Computed values

Formula  Case  Method  Remark  Initial-state Ga 1s binding-energy shift (relative to its element's mean in the defect-free film) [eV]  Initial-state Ga 1s binding-energy shift (relative to the same atom without the defect) [eV]
amorphous InGaZnO4  Ga atom (bonded to 4 O; 2.91 Å from the defect) at interstitial H (charge -1; as a hydroxyl; nearest metals In at 2.5 Å, Ga at 2.6 Å, Ga at 2.7 Å, In at 2.8 Å and Ga at 2.9 Å)  DFT (r2SCAN)  not checked against measurements; a learned potential made the glass; metals trap two of the electrons, and in HSE06 such forms are almost never as stable as charge +1; without the cell's charged background, about 0.2 eV higher per unit of positive charge; with the core hole its sign may differ  -0.18  -0.25